Al4P3As [Amm2], -4.5% biaxial strain in the (010) plane by LDA => computed minimum direct band gap 0.476 eV
Hf3SnO8 [P-43m] by LDA => computed minimum direct band gap 4.218 eV
Na2YBiTe4 [P2/m] by B3PW91 => computed minimum direct band gap 2.475 eV
SrIn2O4 [Pnma], -1.2% uniaxial strain along [001] by DD-r2SCANH => computed minimum direct band gap 4.573 eV [experimental value: unstrained SrIn2O4 (tunnel structure, Pnma): band gap = 3.6 eV]